First-principles data

With TASK, we obtain for interstitial O near the interface of amorphous HfO2 on amorphous InGa3Zn2O8 (0.4 Å into the amorphous InGa3Zn2O8 from interface 2, bonded to 1 Ga + 1 Hf + 1 O at charge 0, bonded to 1 Ga + 2 Hf + 1 Zn at charge -2) (remark: one site in one model; a metastable level in HSE06; the glass itself may hold the carrier; the same calculation in HSE06 missed its lab check) a -1/-2 trap level above the valence band edge of amorphous InGa3Zn2O8 of 0.64 eV.

With r2SCAN meta-GGA, we obtain for N on O's site with added H near the interface of amorphous Al2O3 on amorphous InGa3Zn2O8 (0.2 Å into the amorphous InGa3Zn2O8 from interface 1) (remark: one site in one model; a metastable level in HSE06; the glass itself may hold the carrier; the passivant doesn't stay bonded at the defect; includes a wider rearrangement of the stack; an unsure charge correction; its depth differs with its charge; the same calculation in HSE06 missed its lab check) a +6/+5 trap level above the valence band edge of amorphous InGa3Zn2O8 of 0.26 eV.